DFT results

| Crystal | Symmetry | Case | Theory | Remark | Binding energy for single-Mn insertion [eV] |
|---|---|---|---|---|---|
| Hg$_{3}$BeSe$_{4}$ | No. 121 | interstitial Mn atom (Mn$_{\mathrm{i}}$) | r2SCAN+rVV10 | may include the filling of a band, with the framework broken | -0.68 |